Relaxed structures from a DFT study of interstitial Cu at the Al core of the 90° Shockley partial in AlAs (F-43m)

They can include metastable forms and reference structures, such as a clean host or a free molecule. Learned potentials proposed many of the starting structures, and made any amorphous part.

The defect in the dipole's cell (Al288As288Cu, charge +1), relaxed in r2SCAN:
577
Lattice="19.6482 -19.728 0.0167 22.0094 19.728 -0.0284 0 0 16.0645" pbc="T T T"
Al 22.732 -16.023 0.011
Al 18.011 -12.734 0.009
As 10.997 -10.266 0.014
As 17.981 -10.27 0.005
Al 20.307 -9.45 0.005
As 20.343 -6.987 0.004
As 27.229 -7.004 0.002
Al 22.665 -6.16 0.002
Al 29.538 -6.221 0.022
As 29.604 -3.752 0.018
As 36.276 -3.8 -0.007
As 8.52 -3.658 0.021
As 22.796 -3.696 -0.001
Al 3.808 -2.858 0.008
Al 18.221 -2.864 -0.002
Al 1.096 0.418 0.012
Al 7.928 0.408 0.037
As 35.474 2.831 0.008
As 21.2 2.877 -0.005
Al 23.527 3.715 -0.007
Al 37.8 3.707 -0.015
Al 16.69 3.758 -0.002
As 30.651 6.116 0.037
As 16.756 6.199 0.007
As 23.636 6.173 -0.001
Al 19.051 7.002 0
Al 25.963 6.988 0.004
Al 32.985 6.968 -0.001
As 12.155 9.419 -0.011
As 19.067 9.453 0.006
As 25.998 9.453 0
Al 14.456 10.212 0.028
Al 21.365 10.283 -0.004
Al 28.32 10.277 0.005
As 21.322 12.743 -0.008
As 28.286 12.742 -0.004
Al 16.718 13.479 -0.002
Al 23.626 13.571 -0.012
As 23.509 16.028 -0.024
Al 18.881 16.827 -0.023
As 3.433 -0.414 0.071
Al 30.634 3.63 0.099
As 14.429 12.66 0.074
Al 31.92 -3.025 0.231
Al 13.979 0.618 0.248
As 32.476 -0.615 0.744
Al 11.653 0.611 1.356
As 34.777 -0.62 1.75
Al 12.216 -6.021 1.915
As 12.264 -3.553 1.856
As 28.852 -0.476 1.942
Al 24.378 0.429 1.934
As 10.969 2.933 1.92
As 16.976 -16.843 2.012
Al 19.292 -16.015 2.017
As 19.175 -13.557 2.015
As 26.065 -13.526 1.99
Al 14.487 -12.767 2.019
Al 21.489 -12.737 2.013
As 14.482 -10.28 2.003
As 21.453 -10.277 2.01
As 28.337 -10.279 1.996
Al 16.825 -9.451 2.017
Al 30.652 -9.529 2.009
Al 9.813 -9.424 2.006
Al 23.762 -9.45 2.01
As 30.642 -7.093 2.015
As 16.86 -6.98 2.013
As 23.79 -6.992 2.008
As 9.839 -6.885 2.007
Al 19.206 -6.156 2.013
Al 26.1 -6.188 2.006
As 5.027 -3.665 2.026
As 19.336 -3.695 2.017
As 26.198 -3.724 2
Al 35.148 -3.053 2.018
Al 21.678 -2.858 2.003
Al 28.503 -2.937 2.017
Al 14.715 -2.804 1.979
As 22.028 -0.408 1.986
Al 17.554 0.413 2.031
Al 39.317 0.431 1.968
As 4.225 2.872 1.998
As 17.772 2.872 2.006
As 24.698 2.879 1.992
Al 34.197 3.574 2.019
Al 20.074 3.706 2.008
Al 27.062 3.681 2.001
Al 6.489 3.756 1.962
Al 13.236 3.795 1.969
As 34.154 6.078 1.994
As 13.296 6.23 2.005
As 20.18 6.165 2.009
As 27.141 6.152 2.009
Al 8.715 7.008 1.956
Al 15.604 6.985 2.014
Al 22.487 7 2.008
Al 29.483 6.958 2.044
As 15.612 9.429 2.032
As 29.506 9.449 2.023
As 22.522 9.463 2.007
Al 17.907 10.25 2.015
Al 24.835 10.292 2.006
As 17.866 12.705 2.016
As 24.807 12.756 2.001
Al 20.154 13.547 2.002
Al 27.121 13.604 2.005
As 20.035 16.006 1.987
Al 22.321 16.851 1.982
As 21.986 19.305 1.984
Al 32.933 -6.314 2.123
Al 7.347 -2.78 2.059
As 15.277 -0.415 2.063
Al 4.639 0.428 2.054
As 7.021 -0.336 2.178
As 31.765 2.78 2.154
As 32.89 -3.876 2.266
Al 31.08 0.406 2.478
As 11.797 -0.379 3.675
Al 11.206 -2.742 3.927
As 38.113 -0.425 3.918
Al 27.704 0.412 3.898
Al 35.736 0.413 3.886
Al 9.866 3.784 3.95
As 20.441 -16.851 4.023
Al 22.744 -16.023 4.027
As 15.681 -13.567 4.022
As 22.63 -13.567 4.021
Al 18.011 -12.743 4.022
Al 24.93 -12.744 4.014
As 10.992 -10.312 4.036
As 17.984 -10.279 4.02
As 24.885 -10.292 4.015
Al 20.31 -9.456 4.018
Al 27.189 -9.498 4.008
Al 13.352 -9.428 4.013
Cu 10.992 -7.8 4.041
As 27.185 -7.057 4.015
As 20.347 -6.994 4.017
As 13.352 -6.896 3.987
Al 29.501 -6.345 4.023
Al 22.665 -6.162 4.014
Al 15.766 -6.102 4.03
Al 8.649 -5.965 4.037
As 29.492 -3.923 4.008
As 36.282 -3.776 4.048
As 22.79 -3.703 4.01
As 15.805 -3.645 4.035
As 8.716 -3.468 4.039
Al 3.786 -2.867 4.024
Al 25.108 -2.88 4.005
Al 18.2 -2.846 4.022
As 3.44 -0.417 4.016
As 25.404 -0.423 3.976
Al 1.12 0.424 3.997
Al 14.097 0.397 4.038
Al 20.927 0.424 4.026
As 28.213 2.839 4.033
As 14.326 2.866 3.963
As 21.214 2.877 4.012
As 35.452 2.857 4.009
As 7.564 3.014 3.996
Al 16.625 3.688 4.006
Al 23.541 3.712 4.004
Al 37.796 3.697 3.986
As 16.723 6.146 4.02
As 9.858 6.229 3.959
As 23.651 6.176 4.011
Al 32.99 6.883 4.02
Al 12.156 7.012 4.007
Al 19.025 6.971 4.015
Al 25.977 7.002 4.014
As 12.149 9.45 4.017
As 19.054 9.428 4.018
As 26.021 9.476 4.012
Al 14.463 10.203 4.047
Al 21.353 10.269 4.015
Al 28.345 10.324 4.021
As 21.313 12.729 4.009
As 28.355 12.81 4.007
Al 16.72 13.494 4.033
Al 23.616 13.561 4.005
As 23.494 16.018 3.993
Al 18.878 16.848 3.985
As 18.585 -0.406 4.079
As 30.637 6.105 4.082
As 14.447 12.64 4.091
Al 30.619 3.615 4.152
Al 31.702 -3.05 4.269
Al 8.045 0.617 4.271
As 31.189 -0.629 4.803
Al 10.366 0.607 5.382
As 28.878 -0.622 5.78
As 34.805 -0.484 5.927
Al 39.298 0.42 5.936
As 10.98 2.937 5.937
As 16.956 -16.852 6.025
Al 19.279 -16.026 6.03
As 19.166 -13.565 6.033
As 26.063 -13.525 6.037
Al 14.522 -12.728 6.031
Al 21.482 -12.745 6.031
As 14.497 -10.253 6.028
As 21.445 -10.285 6.029
As 28.338 -10.279 6.017
Al 23.753 -9.46 6.021
Al 30.648 -9.508 6.043
Al 16.838 -9.444 6.027
As 16.876 -6.981 6.032
As 23.775 -7.005 6.025
Al 19.217 -6.156 6.025
Al 26.086 -6.217 6.024
As 26.159 -3.764 6.022
As 5.004 -3.695 6.024
As 19.345 -3.7 6.02
As 12.253 -3.551 6.023
Al 28.467 -3.043 6.005
Al 35.124 -2.95 6.038
Al 21.685 -2.863 6.021
Al 7.311 -2.796 6.032
As 22.044 -0.417 6.027
Al 24.36 0.44 6.004
As 4.216 2.877 6.025
As 17.748 2.868 6.019
As 24.683 2.889 6.019
Al 13.268 3.726 5.981
Al 20.063 3.695 6.015
Al 27.033 3.704 6.02
Al 6.489 3.755 6.03
As 13.291 6.177 6.001
As 20.174 6.157 6.022
As 27.132 6.169 6.029
As 34.202 6.158 6.036
Al 8.717 7.004 5.979
Al 15.593 6.969 6.03
Al 22.484 6.99 6.018
As 22.518 9.452 6.02
As 29.501 9.464 6.035
Al 17.907 10.235 6.027
Al 24.832 10.279 6.02
As 17.875 12.686 6.028
As 24.797 12.74 6.011
Al 20.155 13.552 6.015
Al 27.11 13.581 6.009
As 20.035 16.015 5.997
Al 22.323 16.858 5.999
As 22.001 19.317 5.973
Al 9.813 -9.426 6.073
As 30.64 -7.068 6.053
As 9.835 -6.887 6.062
Al 32.941 -6.305 6.11
Al 12.213 -6.022 6.054
Al 14.676 -2.782 6.069
As 6.746 -0.403 6.104
Al 4.471 0.418 6.063
Al 17.385 0.422 6.073
Al 34.276 3.686 6.053
Al 29.471 6.98 6.072
As 15.609 9.416 6.052
As 32.908 -3.863 6.198
As 14.998 -0.342 6.185
As 31.943 2.832 6.175
Al 32.593 0.449 6.49
As 10.22 -0.402 7.682
Al 10.841 -2.774 7.945
Al 27.944 0.418 7.915
Al 35.961 0.394 7.888
As 20.431 -16.853 8.041
Al 22.732 -16.022 8.044
As 15.681 -13.556 8.044
As 22.632 -13.561 8.039
Al 18.011 -12.734 8.043
Al 24.923 -12.702 8.031
As 17.981 -10.27 8.042
As 24.898 -10.252 8.032
Al 27.21 -9.46 8.025
Al 13.331 -9.425 8.039
Al 20.307 -9.45 8.038
As 13.375 -6.953 8.016
As 20.344 -6.987 8.039
As 27.229 -7.004 8.034
Al 22.665 -6.16 8.035
Al 15.727 -6.137 8.039
As 36.276 -3.8 8.025
As 8.519 -3.657 8.049
As 15.858 -3.686 8.03
As 22.796 -3.696 8.032
Al 3.808 -2.858 8.044
Al 18.221 -2.864 8.034
Al 25.119 -2.865 8.024
As 18.588 -0.424 8.026
As 25.564 -0.418 7.953
As 38.263 -0.435 7.975
Al 1.096 0.418 8.046
Al 20.907 0.426 8.014
As 35.474 2.831 8.044
As 7.628 2.88 8.011
As 21.2 2.877 8.027
As 28.245 2.86 8.006
As 14.406 3.015 8.015
Al 23.527 3.715 8.026
Al 37.8 3.707 8.018
Al 9.884 3.767 7.951
Al 16.69 3.758 8.031
As 9.854 6.209 7.982
As 16.756 6.199 8.039
As 23.636 6.173 8.031
Al 12.161 6.979 8.01
Al 19.051 7.002 8.033
Al 25.963 6.988 8.039
Al 32.985 6.968 8.043
As 12.155 9.419 8.021
As 19.067 9.453 8.038
As 25.998 9.453 8.033
Al 21.365 10.283 8.029
As 21.322 12.743 8.024
As 28.285 12.742 8.027
Al 16.718 13.479 8.03
Al 23.626 13.571 8.021
As 23.509 16.028 8.008
Al 18.881 16.827 8.01
As 10.997 -10.266 8.065
Al 29.538 -6.221 8.055
Al 8.569 -6.101 8.112
As 29.604 -3.752 8.05
As 3.433 -0.414 8.104
Al 7.928 0.408 8.072
Al 30.634 3.63 8.134
As 30.651 6.116 8.074
Al 14.456 10.212 8.06
Al 28.32 10.276 8.052
As 14.429 12.66 8.106
Al 31.92 -3.025 8.263
Al 13.979 0.618 8.284
As 32.476 -0.615 8.777
Al 11.653 0.609 9.392
As 34.777 -0.619 9.783
As 12.264 -3.569 9.892
As 16.975 -16.842 10.046
Al 19.291 -16.014 10.05
As 19.174 -13.557 10.048
As 26.065 -13.526 10.022
Al 21.488 -12.736 10.046
As 14.479 -10.277 10.049
As 21.453 -10.277 10.043
As 28.337 -10.279 10.029
Al 30.652 -9.529 10.042
Al 23.761 -9.449 10.043
As 30.642 -7.093 10.048
As 23.791 -6.992 10.041
Al 19.201 -6.156 10.048
Al 26.1 -6.187 10.039
Al 12.197 -6.047 9.989
As 26.198 -3.724 10.033
Al 21.677 -2.858 10.036
Al 28.504 -2.937 10.049
Al 14.71 -2.807 10.021
As 28.852 -0.476 9.975
As 22.028 -0.408 10.018
Al 24.377 0.429 9.966
Al 39.317 0.432 10.001
As 4.225 2.871 10.031
As 10.969 2.932 9.953
As 17.772 2.871 10.039
As 24.698 2.879 10.024
Al 20.073 3.706 10.04
Al 27.062 3.681 10.035
Al 6.489 3.756 9.995
Al 13.236 3.795 10.002
As 34.15 6.084 10.037
As 13.296 6.23 10.037
As 20.18 6.165 10.041
As 27.141 6.151 10.042
Al 8.715 7.008 9.989
Al 15.604 6.985 10.047
Al 22.487 7 10.041
As 22.521 9.462 10.039
Al 17.907 10.25 10.047
Al 24.835 10.291 10.041
As 17.866 12.705 10.048
As 24.806 12.755 10.033
Al 20.154 13.546 10.034
Al 27.121 13.6 10.043
As 20.035 16.006 10.019
Al 22.321 16.851 10.015
As 21.985 19.305 10.017
Al 14.48 -12.761 10.053
Al 9.823 -9.401 10.074
Al 16.819 -9.445 10.05
As 16.861 -6.976 10.055
As 9.848 -6.907 10.063
As 5.028 -3.667 10.059
As 19.336 -3.695 10.051
Al 35.148 -3.053 10.051
Al 7.35 -2.783 10.098
As 15.276 -0.416 10.095
Al 4.64 0.427 10.087
Al 17.552 0.412 10.065
Al 34.196 3.584 10.054
Al 29.483 6.96 10.086
As 15.612 9.429 10.064
As 29.514 9.448 10.056
Al 32.933 -6.314 10.156
As 7.021 -0.339 10.211
As 31.766 2.782 10.188
As 32.89 -3.875 10.299
Al 31.081 0.409 10.511
As 11.798 -0.384 11.707
Al 27.705 0.414 11.93
Al 35.736 0.415 11.919
Al 24.929 -12.743 12.046
As 24.885 -10.292 12.048
Al 27.189 -9.498 12.04
Al 13.318 -9.397 12.046
As 27.185 -7.057 12.047
As 20.347 -6.994 12.049
As 13.341 -6.907 12.024
Al 22.664 -6.162 12.046
As 29.492 -3.923 12.041
As 22.791 -3.702 12.042
Al 25.108 -2.879 12.037
Al 11.204 -2.751 11.96
As 3.44 -0.418 12.049
As 25.405 -0.422 12.008
As 38.112 -0.424 11.95
Al 1.12 0.424 12.03
As 14.326 2.866 11.996
As 21.214 2.877 12.044
As 35.451 2.859 12.041
As 7.564 3.014 12.029
Al 16.625 3.687 12.038
Al 23.541 3.711 12.036
Al 37.795 3.701 12.019
Al 9.866 3.784 11.982
As 9.858 6.229 11.991
As 23.65 6.176 12.043
Al 12.156 7.012 12.04
Al 19.025 6.971 12.047
Al 25.977 7.002 12.046
As 12.149 9.45 12.049
As 26.022 9.475 12.044
Al 21.353 10.268 12.047
As 21.313 12.728 12.041
As 28.359 12.81 12.04
Al 23.615 13.56 12.038
As 23.495 16.017 12.025
Al 18.878 16.849 12.017
As 20.441 -16.85 12.056
Al 22.744 -16.023 12.059
As 15.678 -13.564 12.055
As 22.63 -13.567 12.053
Al 18.008 -12.739 12.054
As 10.994 -10.274 12.068
As 17.982 -10.276 12.052
Al 20.307 -9.454 12.051
Al 29.501 -6.345 12.056
Al 15.704 -6.116 12.059
Al 8.676 -5.996 12.069
As 36.282 -3.776 12.081
As 15.808 -3.652 12.068
As 8.715 -3.485 12.072
Al 3.788 -2.868 12.057
Al 18.193 -2.848 12.055
As 18.585 -0.408 12.111
Al 14.096 0.396 12.07
Al 20.926 0.424 12.059
As 28.215 2.84 12.065
As 16.723 6.146 12.052
As 30.649 6.109 12.114
Al 32.989 6.96 12.051
As 19.054 9.428 12.05
Al 14.463 10.203 12.079
Al 28.348 10.323 12.054
As 14.447 12.64 12.123
Al 16.72 13.494 12.065
Al 30.621 3.625 12.183
Al 31.702 -3.049 12.301
Al 8.046 0.616 12.303
As 31.189 -0.628 12.836
Al 10.367 0.607 13.412
As 28.878 -0.621 13.812
As 14.495 -10.25 14.048
As 28.338 -10.279 14.05
Al 12.194 -6.048 14.047
Al 28.467 -3.043 14.037
As 34.805 -0.483 13.959
Al 24.36 0.44 14.036
Al 39.298 0.42 13.968
As 10.981 2.937 13.968
Al 13.269 3.726 14.013
Al 20.063 3.695 14.047
As 13.291 6.177 14.034
Al 8.717 7.004 14.011
Al 22.484 6.989 14.05
As 24.796 12.739 14.044
Al 20.155 13.552 14.047
Al 27.11 13.578 14.037
As 20.036 16.015 14.029
Al 22.323 16.858 14.031
As 22.001 19.317 14.005
As 16.956 -16.852 14.056
Al 19.279 -16.025 14.062
As 19.166 -13.565 14.064
As 26.063 -13.525 14.069
Al 14.515 -12.722 14.062
Al 21.482 -12.745 14.063
As 21.445 -10.285 14.061
Al 23.753 -9.46 14.054
Al 30.648 -9.508 14.076
Al 9.824 -9.404 14.069
Al 16.832 -9.437 14.058
As 30.64 -7.068 14.085
As 16.873 -6.976 14.052
As 23.775 -7.005 14.057
As 9.847 -6.911 14.067
Al 32.942 -6.305 14.142
Al 19.21 -6.157 14.055
Al 26.086 -6.217 14.057
As 26.159 -3.764 14.054
As 5.005 -3.698 14.056
As 19.346 -3.7 14.051
As 12.254 -3.566 14.053
Al 21.684 -2.863 14.052
Al 35.124 -2.95 14.07
Al 7.315 -2.8 14.059
Al 14.671 -2.786 14.092
As 6.747 -0.406 14.135
As 22.044 -0.417 14.059
Al 4.472 0.417 14.095
Al 17.384 0.421 14.103
As 4.216 2.877 14.057
As 17.748 2.867 14.051
As 24.683 2.889 14.051
Al 27.033 3.704 14.05
Al 34.274 3.695 14.083
Al 6.489 3.755 14.062
As 20.173 6.157 14.054
As 27.133 6.169 14.06
As 34.198 6.162 14.057
Al 15.594 6.969 14.062
Al 29.472 6.983 14.095
As 15.609 9.416 14.084
As 22.517 9.451 14.053
As 29.509 9.463 14.066
Al 17.907 10.235 14.06
Al 24.832 10.278 14.05
As 17.875 12.686 14.06
As 32.908 -3.863 14.23
As 14.997 -0.344 14.217
As 31.943 2.833 14.206
Al 32.593 0.452 14.521
As 10.22 -0.401 15.712
Al 27.944 0.418 15.947
Al 35.961 0.394 15.919
As 13.376 -6.954 16.029
Al 8.572 -6.103 16.027
Al 10.84 -2.773 15.96
As 25.564 -0.418 15.985
As 38.263 -0.435 16.006
Al 20.907 0.426 16.045
As 7.628 2.88 16.042
As 28.245 2.86 16.037
As 14.406 3.015 16.047
Al 9.884 3.767 15.983
As 9.854 6.209 16.014
Al 12.161 6.979 16.043
As 20.431 -16.853 16.072
As 15.681 -13.557 16.073
As 22.632 -13.561 16.071
Al 24.923 -12.702 16.063
As 24.898 -10.252 16.064
Al 27.21 -9.46 16.057
Al 13.331 -9.425 16.057
Al 15.727 -6.137 16.057
As 15.858 -3.686 16.056
Al 25.119 -2.865 16.056
As 18.588 -0.424 16.057
